formula; case; functional; remark; result
Hf + Tl system (two neutral atoms in free space); lowest electronic state found, head-on collision, by centre-of-mass energy; scalar-relativistic MP2; not checked against measurements; distance of closest approach (at 300 eV) 1.017 Å
(101) surface of α-cristobalite SiO2 with 4.9 Q³ silanols per nm²; "reaction O-Pd(acac)* + N2H4 → O-Pd(NHNH2)* + Hacac (co-reactant's ligand exchange; following O-H* + Pd(acac)2 → O-Pd(acac)* + Hacac; the grafted Pd is bonded to one O and one OH of the surface), 1.63 nm² cell"; HSE06-D3(BJ)//r2SCAN+rVV10; "not checked against measurements; includes a rearrangement of the surface"; adsorption energy before reaction (negative if bound) -1.72 eV
F-terminated Ge(111) with one F per top-layer Ge atom; etch step (*Ge)3GeF + NH3(g) → (*Ge)3Ge(NH2) + HF(g) (NH3 replacing F), 1.25 nm² cell; r2SCAN+rVV10; the saddle may be that of another motion; "zero-point correction to the activation barrier (from an intermediate) -0.09 eV; zero-point correction to the transition-state energy (relative to the separated reactants) 0.05 eV"
Si(100)-(2×1):H,NH2 with one of each on every dimer and all NH2 along the same edge of the row; "C atom (in C4F6; bonded to 2 F and C, and to N of the surface; one of 2 alike) of reacted hexafluorobutadiene (turned into C4H4F6N2 (with H4N2 from the slab, on Si)), coverage 0.85 per nm²"; HSE06 ΔSCF on r2SCAN+rVV10 geometries; "its lab check passed, but had no case like this; other products may be lower"; core-level C 1s binding energy (from the vacuum level of the adsorbate-free surface, calibrated to one measured line) 294.75 eV